| Formula | Space group | Method | Remark | Energy of mixing ΔE_mix (reference states: V2Co and Zr2Co, both in space group I4/mcm) [meV atom⁻¹] |
|---|---|---|---|---|
| Co1 V1 Zr1 | #74 | WC | doubtful: it includes the strain energy of another functional's geometry | -69.15 |